Simulation summary

crystal, symmetry, case, functional, result
Cd2ZnTe3, "Imm2, no. 44", "-3% biaxial strain in (010), no Poisson relaxation", PET-MAD-S 1.6 (machine-learned potential), "energy relative to the unstrained cell 18.34 meV/atom; mean in-plane stress, positive in tension -3.177 GPa"
SnSi5, "Imm2, no. 44", -, MACE-MPA-0 (machine-learned potential), shear modulus (Hill average) 39.10 GPa; Young's modulus (Hill average) 100.9 GPa; Poisson's ratio (Hill average) 0.290; Vickers hardness (empirical estimate) 5.904 GPa; longitudinal speed of sound in a polycrystal 6.481 km/s; transverse speed of sound in a polycrystal 3.523 km/s